Simulation summary

Calculations on cubic Sc₄Rh₇Ge₆ [Im-3m] with phonons alone in r2SCAN, at 300 K yield a r2SCAN electron mean free path at 300 K of 5.5 nm.

With phonons at Γ and the response to a field (r2SCAN), we obtain for cubic ScRhTe [F-43m] (temperature: 600, bands: hse06, carriers: holes, doping: 19) a static relative permittivity supplied to AMSET of 20.3 and an effective energy of the polar optical phonons of 29 meV.

Calculations on hexagonal Ni₂Ge [P6₃/mmc] with r²SCAN yield an rms electron velocity at the Fermi level of 4.48 10⁵ m/s, an intraband plasma frequency for a-axis polarisation of 5.72 eV, a plasma frequency along the b axis of 5.72 eV and a c-axis plasma energy ħω_p of 4.17 eV.

Calculations on CoAs2O6 [P-31m] with Boltzmann equation in r2SCAN+U (remark: without scattering by spins) yield a lattice thermal conductivity anisotropy κ_max/κ_min at 300 K (r2SCAN+U, BTE) of 1.92, a lattice thermal conductivity along the least conductive direction at 300 K (r2SCAN+U) of 12.42 W/(m·K) and a Tr(κph)/3 at 300 K from the phonon Boltzmann equation at the r2SCAN+U level of 20.03 W/(m·K).

Calculations on orthorhombic ordered ZnGe₀.₅Si₀.₅N₂ [Pmn2₁] with Slack's formula on r2SCAN's elastic constants yield a lattice thermal conductivity estimated with the Slack equation at 300 K of 15.8 W/(m·K).

Calculations on monoclinic InSb₃Te₆ [P2₁/m] with r2SCAN+rVV10 yield an enthalpy of formation of -0.18 eV/atom.

With HSE06, we obtain for TlHoTe4 [P4/nbm] (remark: 4f levels left out) a calculated band gap Eg of 0.51 eV.

With strained cells' levels (r2SCAN, without spin-orbit coupling), we obtain for orthorhombic Y₂Se₃ [Fddd] a hole deformation potential of 1.2 eV.

With perturbation theory (r2SCAN), we obtain for cubic BiRhSe [P2₁3] (temperature: 600, bands: hse06, carriers: holes, doping: 19) an ε∞ (AMSET input) of 27.1.

Calculations on monoclinic Co₆Zn₅In [P2/m] with r²SCAN yield an enthalpy of formation of 0.06 eV/atom.

With r²SCAN, we obtain for the (100) surface of Fe5B2 [C2/c] a surface energy γ of 2.60 J/m^2.

Calculations on cubic Rb₂TiTeO₆ [Fm-3m] with r2SCAN+rVV10 yield a magnetic moment per atom of 0.00 μB per atom.

Calculations on a (111) slab of tetragonal MgAl₂GeN₄ [I-42m] with r²SCAN (remark: may be polar) yield a surface energy γ of 2.65 J/m^2.

Calculations on monoclinic SiAsN₃ [P2₁] with HSE06 yield a HSE06 lattice thermal conductivity in the a direction at 300 K from the phonon BTE of 66.74 W/(m·K), a b-axis lattice thermal conductivity at 300 K (HSE06, phonon BTE) of 71.59 W/(m·K), a lattice thermal conductivity along the c axis at 300 K (BTE, HSE06) of 63.73 W/(m·K), a HSE06 BTE mean free path Λ50 at 50% thermal conductivity accumulation at 300 K of 310.3 nm, a HSE06-BTE average κ_lat at 300 K with no isotope scattering of 65.90 W/(m·K) and a 4-phonon scattering normalised by total scattering for heat-transporting modes at 300 K (phonon Boltzmann equation, HSE06 hybrid DFT) of 4.4 %.

With r2SCAN+rVV10, we obtain for orthorhombic ErAsSe [Pnma] a density of 8.30 g/cm^3, a ΔE vs. competing phases of -62 meV atom⁻¹ and a density of states at the Fermi energy of 0.01 per eV per atom.

With HSE06 with spin-orbit coupling where it matters, we obtain for orthorhombic Ra₂PrInTe₅ [Cmc2₁] (carriers: both) (remark: without spin-orbit coupling) an effective mass of electrons of 0.25 m_e.

Calculations on CrB-type NiB with r²SCAN yield a r2SCAN λ⟨ω²⟩ with spin-orbit correction where applied of 456 meV² and a r2SCAN logarithmically averaged phonon energy ħω_log, with the spin-orbit coupling correction if any of 32.4 meV.

With r²SCAN, we obtain for SrZnO2 [Pnma] a shear elastic modulus of 55 GPa and a Young's modulus of 139 GPa.

Calculations on cubic ErMnNi₄ [F-43m] with r²SCAN (remark: 4f moments left out) yield a maximum on-site magnetic moment of 4.11 μB, a magnetisation μ0M of 0.80 T, a magnitude of the spin polarization at the Fermi level of 73 % and an energy by which FM order is favored over the best competing order of 28 meV per magnetic atom.

Calculations on zinc-blende GaAs [F-43m] with r2SCAN, for one domain at 0 K yield an unsigned longitudinal piezoelectric modulus d in the c direction of 0.0 pC/N.

With r2SCAN+rVV10, for the best-conducting or the mean polarisation, we obtain for TiCuSn [P63mc] (remark: above a zero of ε1 at 0.66 eV that is too damped to count) an energy ħω_pl of the lowest plasma resonance (highest-conductivity or mean polarisation) of 15.36 eV.

With r2SCAN+rVV10, we obtain for CsSbSe2 [P21/c] a magnetic moment per atom of 0.00 μB per atom.

With r2SCAN+rVV10, we obtain for orthorhombic CdInSbTe [Pca2₁] an enthalpy of formation of -0.34 eV/atom.

Calculations on HfTi4N4 [I4/m] (gap: HSE06, wavelength: 365, period: 40, width: 12, height: 150) with Meep, on r2SCAN yield an extinction ratio of the wire-grid polariser at a wavelength of 365 nm of 17.9 dB and a wire-grid polarizer transmittance at 365 nm of 72 %.

With r2SCAN, from the optical spectrum, we obtain for orthorhombic Ti₃VC₄ [Cmmm] a free-carrier plasma frequency ωp of 4.64 eV.

With DFT (r2SCAN), we obtain for orthorhombic CrSbO₄ [Cmmm] (start: r²SCAN) an energy gap Eg of the r²SCAN calculation used as input to G₀W₀ of 1.24 eV.

With HSE06 with spin-orbit coupling where it matters, at 300 K, we obtain for monoclinic Sn₃WO₆ [C2/c] a m*_DOS,h (HSE06) of 7.62 m_e.

With HSE06, we obtain for orthorhombic Dy₂ZnS₄ [Pnma] (remark: 4f levels left out) a calculated Eg^dir of 3.29 eV and a calculated band gap in the presence of spin-orbit coupling of 3.25 eV. In experiments on Dy2ZnS4 (orthorhombic), the band gap is 3.1 eV.

With r2SCAN+rVV10, we obtain for orthorhombic ScNiGe [Pnma] a median-to-maximum ratio of the plasma frequencies along the three principal axes of 0.72, a solar absorption efficiency of a flat surface of 50 %, a visible light transmission (VLT) at 10 nm film thickness of 30 %, a negative of the ratio of the real to the imaginary part of the permittivity at 633 nm of 0.00, a reflectivity R(λ = 633 nm) of 48 % and an absolute reflectance anisotropy between polarizations at 633 nm of 5 points.

Calculations on tetragonal Cu₂AlBSe₄ [I-4] with r2SCAN+rVV10 yield an enthalpy of formation of -0.45 eV/atom.

Calculations on a (311) slab of cubic Ni₂SiO₄ [Fd-3m] with r2SCAN+U yield a surface energy γ of 1.96 J/m^2.

With phonons at Γ and the response to a field (r2SCAN), we obtain for orthorhombic BiGaO₃ [Pcca] an effective energy of the polar optical phonons of 46 meV.